crystal	symmetry	theory	remark	magnetic moment [μ_B/atom]
monoclinic Ta2HfTe6	C2/m	r2SCAN+rVV10	the magnetic order is undecided	0.07